DFT results

| formula | space group | theory | remark | net moment [μB/atom] |
|---|---|---|---|---|
| Nb4Ta6Ac5Cs5O35 | P4 | r2SCAN meta-GGA | - | 0.0 |
| CsRb3Sn4I12 | Im-3 | r²SCAN+rVV10 | - | 0.0 |
| Co3Si | Fm-3m | r2SCAN meta-GGA | - | 1.1 |
| AlGaMo | Cmcm | r²SCAN+rVV10 | - | 0.0 |
| Al7Ga3Co2Zr2 | Cmm2 | r2SCAN meta-GGA | - | 0.0 |
| ReMnSbO7 | P-3 | r²SCAN+U+rVV10 | - | 0.0 |
| Sb9Te | R-3m | r²SCAN+D4 | - | 0.0 |
| Ba18Y11BiMo6O54 | P-1 | r2SCAN meta-GGA | - | 0.0 |
| Be4YHo3Si4 | P-3m1 | r2SCAN meta-GGA | 4f moments left out | 0.0 |
| Ta3Ba3O10 | C2/m | r2SCAN meta-GGA | - | 0.0 |
| K2Pt4H | R3m | r2SCAN meta-GGA | - | 0.0 |
| SrAlSi | P-6m2 | r2SCAN meta-GGA | - | 0.0 |
| Cd2Cs2O3 | P21/c | r2SCAN meta-GGA | - | 0.0 |
| Ga3Na3Sb4 | I-43d | r2SCAN meta-GGA | - | 0.0 |
| Cd6Cs4S9 | P1 | r2SCAN meta-GGA | - | 0.0 |
| V3InO8 | P21/m | r2SCAN meta-GGA | - | 0.0 |